Computed values

Crystal  Space group  System  Theory  Remark  Result
Ga₃P₂As  C222, #21  on the lattice of In3P2As  HSE  -  calculated bandgap energy 0.30 eV
Ta2NbTiS8  Pmm2  -  HSE06+D3(BJ)  doubtful: the cell isn't fully relaxed  formation energy per atom -1.32 eV atom⁻¹